Computed values

At the r²SCAN+rVV10 level, a polar o-phase (Pca21) ZrO2 (101) film with 8 layers of metal ions and vacuum on both sides (c as polar axis, F⁻ bound to the positive polar surface and F on O sites of the negative one, areal density 2 per 37 Å² each) (remark: not checked against measurements) shows an interlayer spacing between cation layers 1 and 2 (numbered from the positively polarized surface) of 1.672 Å, an interlayer spacing between cation layers 2 and 3 (numbered from the positively polarized surface) of 1.913 Å, an interlayer spacing between cation layers 3 and 4 (numbered from the positively polarized surface) of 1.718 Å, an interlayer spacing between cation layers 4 and 5 (numbered from the positively polarized surface) of 1.867 Å, an interlayer spacing between cation layers 5 and 6 (numbered from the positively polarized surface) of 1.706 Å and an interlayer spacing between cation layers 6 and 7 (numbered from the positively polarized surface) of 1.912 Å.
At the RPBE//rev-vdW-DF2 level, Al(CH3CH(CH3)O)I2 adsorbate on Al3Ti(110) with Al termination (remark: the same calculation in rev-vdW-DF2 missed its lab check) shows a binding energy to the surface (negative if bound) of -1.54 eV and a formation energy relative to Al(s), CH4(g), H2O(g), HI(g) and H2(g) of -1.38 eV.
At the DFT-r2SCAN level, an Au substitutional paired with a Te substitutional in diamond cubic Si (net magnetization 2 μB (q = +1), 1 μB (q = 0)) (remark: the spin is unsure; such energies were too low in their lab check) shows a vertical emission energy for radiative capture of an electron by the defect in charge state +1 of 0.38 eV, a vertical defect-to-conduction-band transition energy, initial charge 0 of 0.62 eV, a vertical emission energy for radiative hole capture at charge state 0 of 0.15 eV and a vertical photoionisation energy for hole release from charge state +1 of 0.40 eV.
At the transition-state theory on PBE0-D3(BJ) level, the gas-phase reaction AlMe3 + H2O → AlMe2(OH) + CH4 (remark: not checked against measurements; the reactants first form a complex; the barrier from the reactants' complex may be much higher) shows a common logarithm of the pseudo-unimolecular rate constant in s⁻¹ at 200 °C with the co-reactant at 100 Pa of 4.6, a common logarithm of the pseudo-unimolecular rate constant in s⁻¹ at 300 °C with the co-reactant at 100 Pa of 4.3 and a common logarithm of the pseudo-unimolecular rate constant in s⁻¹ at 400 °C with the co-reactant at 100 Pa of 4.1.
At the DD-PBE0 on HSE06 geometries level, substitutional P on the N site in beta-Si3N4 (charge +1, spin 1/2, on the N site with 3 Si at a mean 1.73 Å, about C3h symmetry, nucleus: N with 3 Si at 1.73 Å, 5.77 Å from the atom with the most spin, mean of 2 alike) (remark: this charge is never the stable one) shows an isotropic hyperfine parameter A_iso of ¹⁴N of 0.51 MHz, a nitrogen-14 anisotropic hyperfine parameter (A∥ − a)/2 of 0.33 MHz, a CQ(¹⁴N) of -2.22 MHz and a ∫(ρ↑ − ρ↓) dV over the atom's Voronoi cell of 0.005 electrons.
At the r²SCAN ΔSCF level, an O atom (neighbours Ga at 1.81 Å (which has 4 O), Zn at 1.93 Å (4 O), Ga at 1.95 Å (4 O); 2.59 Å from the defect) at interstitial H (charge -1; as H on metal; nearest metals Ga at 1.6 Å, Zn at 2.0 Å, Zn at 2.4 Å, Ga at 3.1 Å and Zn at 3.1 Å) in a-InGaZnO4 (cooling rate 3 K/ps) (remark: not checked against measurements; a learned potential made the glass; usually not the lowest form at this charge; without the cell's charged background, about 0.2 eV higher per unit of positive charge) shows a ΔBE(O 1s) relative to the O mean in the defect-free film of -0.31 eV.
According to r²SCAN on r²SCAN+rVV10 geometries, a C atom (in CF2; bonded to 2 F, and to O and Si of the surface) of reacted CF2 (inserted into a surface Si-O bond) on dehydrated amorphous SiO2 surface exposing strained silicon atoms and bearing 1.4 free OH groups per square nanometer (at a coverage of 0.69/nm²) (remark: one small patch, and a learned potential made the glass; the surface is metastable, as it has a lower form; other products may be lower) has a Bader charge on C in the ground state of 1.23 e, a Bader charge on core-ionised C, counting the hole's positive charge of 0.57 e and a Bader electrons gained by the adsorbate upon core-hole creation (overestimates the charge transfer) of 0.81.
At the r²SCAN-D4//ωB97X-D3(BJ) level, gaseous B(O)H (name: hydridooxoboron) (remark: not checked against measurements) shows a vertical ionization potential of 13.53 eV and an adiabatic ionization energy of 13.12 eV.
At the r²SCAN+rVV10 level, fluorinated α-Al2O3(0001) (15.3 bridging F/nm²) with adsorbed C2H2 (adsorbed without dissociation, 0.73/nm²) shows a shortest adsorbate-surface C(ads)···Al(surf) contact (non-bonded) of 3.73 Å, a largest C-H bond length change upon adsorption of 0.001 Å and a largest-magnitude change in C-C bond length on adsorption (signed) of 0.000 Å.
According to harmonic transition-state theory on RPBE//rev-vdW-DF2, the surface reaction of acac ligands with adsorbed NH3 to adsorbed Hacac and NH2 on Ru(10-15) (Hacac: acetylacetone (enol), acac: acetylacetonate) has a common logarithm of the rate constant of the forward reaction in s⁻¹ per site, at 200 °C and unit coverages of 4.2, a common logarithm of the rate constant of the forward reaction in s⁻¹ per site, at 300 °C and unit coverages of 5.6, a common logarithm of the rate constant of the forward reaction in s⁻¹ per site, at 400 °C and unit coverages of 6.6 and a lg(k_rev/s⁻¹) at 300 °C, site-normalised, unit coverages of 7.9.
At the B2GP-PLYP-D3(BJ)//ωB97X-D3(BJ) level, the gas-phase ion-pair formation e⁻ + SiH3CH2SiH2Me → SiH3CH2SiHCH3⁺ (rearranged) + H⁻ + e⁻ (parent molecule: 1,3-disilabutane) (remark: not checked against measurements) shows a thermochemical threshold at 0 K of 9.57 eV.
At the PBEsol ΔSCF on r²SCAN+rVV10 geometries level, a Si atom (bonded to 2 H and 2 N, and to 2 Ni of the surface) of intact adsorbed SiH2(NMe2)2 on clean NiSi(010) (Pnma setting, b the shortest axis) (at a coverage of 0.89/nm²) (remark: not checked against measurements; the thin slab distorts; the surface is metastable, as it has a lower form) shows a core-level Si 2p3/2 binding-energy shift (relative to Si bonded to 2 H and 2 N in gaseous SiH2(NMe2)2, after adding the adsorbate-free surface's work function) of -0.46 eV.